Calculated properties

As measured, NbS2 (phase not stated) has a formation enthalpy of -356 kJ/mol (298.15 K). At the HSE06+D3(BJ) level, rhombohedral NbS2 [R3m] (remark: doubtful: it includes the strain energy of another functional's geometry) shows a formation energy of -1.22 eV/atom.

According to DFT (LDA), CaAu2AgZn2 [P-3m1] (remark: doubtful: it includes the strain energy of another functional's geometry) has a formation energy of -0.37 eV/atom.

At the rev-vdW-DF2 level, ZnWS4 [C2/c] shows a formation energy of -0.49 eV/atom.

According to PET-MAD-S 1.6 (machine-learned potential), triclinic ordered ZnTe0.2S0.4Se0.4 [P1] has a formation energy of -0.85 eV/atom.

According to hybrid DFT (HSE06), rhombohedral AuPd3Sn6 [R-3m] (remark: doubtful: it includes the strain energy of another functional's geometry) has a formation energy of -0.43 eV/atom.

At the DFT (r2SCAN) level, BeZnGe2As4 [C2] shows a formation energy of -0.23 eV/atom.

Measurements on La2O3 (P-3m1) find a formation enthalpy of -1794.1 kJ/mol (298 K). According to hybrid DFT (HSE06), La2O3 [R-3c] has a formation energy of -3.48 eV/atom.

According to DFT (r2SCAN), Zr3TiSe4 [Fdd2] has a formation energy of -1.38 eV/atom.